{"compound": "Ca4SeTe3", "space_group": "Pm-3m", "method": "PET-MAD-S 1.6 (machine-learned potential)", "formation energy from the elements [eV atom⁻¹]": -2.01}
{"compound": "AsGa6Sb5", "space_group": "Pmm2", "system": "In_{Ga} (site 1 of 4), sublattice concentration 1/12", "method": "DFT (LDA)", "remark": "doubtful: it includes the strain energy of another functional's geometry", "substitutional energy [eV]": 0.21}
{"compound": "tungsten molybdenum nitride W2MoN3", "space_group": "Cm", "method": "DFT (PBE)", "minimum interatomic distance [Å]": 2.160}
{"compound": "SiSn", "space_group": "P3m1", "system": "(11-20) surface, 8.5 Å film, hydrogen-capped", "method": "DFT (PBE)", "ionization energy [eV]": 4.57}
{"compound": "intermetallic TlIn", "space_group": "R-3m", "system": "(11-20) face, film thickness 7.0 Å", "method": "DFT (PBE)", "avg. NN distance r_NN [Å]": 3.236, "slab thickness between the outermost nuclei [Å]": 5.623, "minimum interatomic distance [Å]": 3.130}
{"compound": "Be2Br3Cl", "space_group": "Cm", "method": "HSE06@PBE", "calculated energy gap [eV]": 6.71}
{"compound": "intermetallic Al13Os4", "space_group": "P-1", "system": "V_{Al} (q = 0) (site 2 of 7), Os-rich environment, 34 atoms per supercell", "method": "AM05", "remark": "doubtful: it includes the strain energy of another functional's geometry", "energy of formation [eV]": 0.59}
{"compound": "Co4AgPd3", "space_group": "R-3m", "method": "DFT (PBEsol)", "calculated density [g cm⁻³]": 10.63, "avg. NN distance r_NN [Å]": 2.623, "a-axis lattice constant [Å]": 5.295, "c [Å]": 12.79, "average distance d_avg from Ag to the 12 nearest atoms [Å]": 2.635, "average distance d_avg from Pd to the 12 nearest atoms [Å]": 2.635}